DFT-r2SCAN predicts that Cu2ZrBr3Cl3 (P3) has a net spin moment of 0.00 μB/atom.